Relaxed structures from a DFT study of a free-standing 0.48 nm diameter [110] nanowire of OsSi (Pm-3m); 6 atoms per repeat

They can include metastable forms, forms that only their symmetry keeps from distorting, and reference structures, such as a clean host or a free molecule. Many lattices were held, and may come from another functional.

A wire (3 Os and 3 Si atoms), relaxed in PBEsol:
6
Lattice="4.1573 0 0 0 15.6 0 0 -7.8 13.51" pbc="T F F"
Si 2.079 3.163 4.882
Os 0 3.217 5.921
Os 2.079 5.149 6.188
Si 0 5.195 7.265
Si 2.078 3.788 8.003
Os 0 2.887 8.271

A wire (3 Os and 3 Si atoms), relaxed in r2SCAN:
6
Lattice="4.1573 0 0 0 15.6 0 0 -7.8 13.51" pbc="T F F"
Si 2.079 3.176 4.862
Os 0 3.203 5.908
Os 2.079 5.142 6.193
Si 0 5.168 7.26
Si 2.079 3.819 8.044
Os 0 2.892 8.262
